Simulation summary

Calculations on Mo on In's site next to interstitial O in bixbyite In2O3 (Ia-3) (charge +3, on the In site with 6 O at 2.13 to 2.23 Å, atom: Mo with 7 O at 1.84 to 2.10 Å, part of the defect) with r²SCAN ΔSCF (remark: such values missed their lab check, which had only other elements; less sure, as charge may have moved towards the hole) yield a Mo 3d core-level binding energy shift relative to substitutional Mo on the In site in charge state +3 of 0.04 eV and a final-state component of the Mo 3d CLS (vs. Mo_In with q = +3) of -0.08 eV.
With PBEsol ΔSCF on HSE06+D3(BJ) geometries, we obtain for a Mo atom (bonded to 1 F at 2.20 Å and 5 S at 2.37 to 2.39 Å; bonded to the added F; 3.1 Å into the monolayer MoS2 from the other interface) at an S vacancy with added 2 F (charge 0; 0.8 Å into the monolayer MoS2 from the interface) in a stack of amorphous SiO2 on monolayer MoS2 (remark: atoms' shifts narrowly missed their lab check; one small model of the interface) a molybdenum 3d binding-energy shift relative to the mean line inside defect-free monolayer MoS₂ of 0.37 eV, an initial-state part of the Mo 3d shift (relative to the mean line inside the monolayer MoS2 without the defect) of 0.44 eV and a final-state (screening) part of the Mo 3d shift (relative to the mean line inside the monolayer MoS2 without the defect) of -0.07 eV.
Calculations on a Mo atom (bonded to 1 H at 1.85 Å and 10 Mo at 2.62 to 3.16 Å; bonded to the added H; 2.0 Å into the electrode from the electrode's outer plane) at interstitial H (3.3 Å into the electrode from the electrode's outer plane) in a stack of Mo(110)–amorphous Al₂O₃–Mo(110) junction with O added at an areal density of 6.2 nm⁻² with LAK ΔSCF on r²SCAN geometries (remark: atoms' shifts narrowly missed their lab check; one small model of the interface; the stack has a lower, rebuilt form) yield a Mo 3d binding energy shift with respect to the same atom without the defect of -0.04 eV.
With LAK ΔSCF on r²SCAN geometries, we obtain for a Mo atom (bonded to 1 O at 2.23 Å and 10 Mo at 2.65 to 3.26 Å; 3.1 Å from the defect's centre; in the electrode's outer plane) at H on O's site (1.8 Å into the monoclinic HfO2(010) from the electrode's outer plane) in a stack of monoclinic HfO2(010) between Mo(110) electrodes (remark: atoms' shifts narrowly missed their lab check; one small model of the interface; atoms move off their sites) a Mo 3d binding energy shift with respect to the same atom without the defect of -0.21 eV.
With r²SCAN ΔSCF on HSE06+D3(BJ) geometries, we obtain for a Mo atom (bonded to 5 S at 2.35 to 2.40 Å; 2.4 Å from the defect's centre; 3.0 Å into the monolayer MoS2 from the other interface) at an S vacancy (charge -1; spin moment 1 μB; 1.5 Å into the monolayer MoS2 from the interface) in a stack of amorphous HfO2 on monolayer MoS2 (remark: atoms' shifts narrowly missed their lab check; one small model of the interface; the mean of any spin-split line) a Mo 3d binding energy shift with respect to the same atom without the defect of -0.84 eV.
With HSE06 ΔSCF on r²SCAN geometries, we obtain for a nearest-neighbor V(S)–Mo(W) pair in 2H-WS₂ (P6₃/mmc) (2H polytype, at the measured lattice, charge 0, atom: Mo with 5 S at 2.37 to 2.40 Å and 2 W at 3.03 Å, part of the defect) (remark: such values missed their lab check, which had only other elements) a Mo 3d core-level binding energy shift relative to substitutional Mo on the W site in charge state 0 of -0.07 eV.